First-principles data

Si3CGe2 [I-4m2], (100) surface, 3.7 Å film, hydrogen-capped by DFT-PBEsol -> ionization potential 4.39 eV
Sc4InN5 [I4/m] by DFT-PBEsol -> theoretical band gap Eg 0.90 eV
PtNiCu6 [P4/mmm], Au substituting for Pt, 1 in 4 by DFT-PBEsol -> a-axis lattice constant 3.621 Å, c 7.181 Å, mean dopant-site bond length (CN = 12) 2.607 Å, volumetric strain based on volume per atom 0.462 %
Heusler InCu2Lu [Fm-3m, #225], Zn replacing In (ZnIn), 1 in 8 by DFT-PBE (remark: doubtful) -> mean density of states in a window of roughly ±0.4 eV centred on EF 0.367 states/eV per atom